DFT results

PET-OMat-S (machine-learned potential) predicts that trigonal KCaSbCl6 (P312, #149) has a GH of 5.16 GPa, a VRH Young's modulus of 13.63 GPa, a C11 of 27.54 GPa, a C12 of 15.36 GPa, a C13 of 8.16 GPa and a C33 of 11.70 GPa. PET-OMat-S (machine-learned potential) predicts that rhombohedral MgCdIn4Se8 (R3m, #160) has a GH of 13.96 GPa, a VRH Young's modulus of 38.23 GPa, a C11 of 79.83 GPa, a C12 of 38.38 GPa, a C13 of 30.81 GPa and a C33 of 79.29 GPa. PET-OMAD-S+D3(BJ) (machine-learned potential) predicts that rhombohedral Na3LuCl6 (R-3, #148) has a GH of 9.48 GPa, a VRH Young's modulus of 25.19 GPa, a C11 of 34.07 GPa, a C12 of 18.49 GPa, a C13 of 18.68 GPa and a C33 of 42.39 GPa. SevenNet-l3i5 (machine-learned potential) predicts that orthorhombic Zr2ZnO (Cmcm, #63) has a GH of 37.75 GPa, a VRH Young's modulus of 103.5 GPa, a Poisson's ratio (Voigt–Reuss–Hill average) of 0.371, a longitudinal wave velocity of the polycrystalline aggregate of 5.215 km s⁻¹, a transverse elastic wave velocity in the polycrystal of 2.361 km s⁻¹ and a θD from the mean sound velocity of 313.4 K. SevenNet-0 (machine-learned potential) gives orthorhombic VCrRh10 (Imm2, #44) a GH of 52.89 GPa, a VRH Young's modulus of 147.9 GPa, a Poisson's ratio (Voigt–Reuss–Hill average) of 0.398, a longitudinal wave velocity of the polycrystalline aggregate of 5.294 km s⁻¹, a transverse elastic wave velocity in the polycrystal of 2.176 km s⁻¹ and a θD from the mean sound velocity of 304.0 K. PET-OMat-S (machine-learned potential) predicts that cubic VReFe4 (F-43m, #216) has a GH of 92.49 GPa, a VRH Young's modulus of 240.2 GPa, a C11 of 302.3 GPa, a C12 of 147.0 GPa, a C44 of 103.9 GPa and a Poisson's ratio (Voigt–Reuss–Hill average) of 0.299. DFT (PBEsol) predicts that tetragonal BeCdSeTe (P-4m2, #115) has a GH of 24.14 GPa, a VRH Young's modulus of 63.32 GPa, a C11 of 91.65 GPa, a C12 of 27.67 GPa and a C13 of 45.81 GPa. PET-MAD-S 1.6 (machine-learned potential) gives hexagonal Mg3AlB8 (P6/mmm, #191) a GH of 116.3 GPa, a VRH Young's modulus of 270.6 GPa, a C11 of 394.2 GPa, a C12 of 72.41 GPa, a C13 of 7.15 GPa and a C33 of 277.3 GPa. SevenNet-l3i5 (machine-learned potential) gives Co2Ni2IrAl5 (P2/m) a GH of 61.88 GPa, a VRH Young's modulus of 166.9 GPa, a Poisson's ratio (Voigt–Reuss–Hill average) of 0.349, a longitudinal wave velocity of the polycrystalline aggregate of 5.922 km s⁻¹, a transverse elastic wave velocity in the polycrystal of 2.852 km s⁻¹ and a θD from the mean sound velocity of 413.8 K. MACE-MPA-0 (machine-learned potential) gives cubic TiTaFeIr (F-43m, #216) a GH of 47.59 GPa, a VRH Young's modulus of 131.6 GPa, a C11 of 216.1 GPa, a C12 of 173.4 GPa, a C44 of 80.75 GPa and a Poisson's ratio (Voigt–Reuss–Hill average) of 0.383. r2SCAN meta-GGA predicts that monoclinic SrSi4O9 (C2, #5) has a GH of 83.78 GPa, a VRH Young's modulus of 213.5 GPa, a Poisson's ratio (Voigt–Reuss–Hill average) of 0.274, a longitudinal wave velocity of the polycrystalline aggregate of 8.498 km s⁻¹ and a transverse elastic wave velocity in the polycrystal of 4.739 km s⁻¹. r²SCAN+D3(BJ) predicts that triclinic C16H4F6P2Te2 (P-1, #2) has a GH of 5.24 GPa, a VRH Young's modulus of 13.51 GPa and a Poisson's ratio (Voigt–Reuss–Hill average) of 0.288.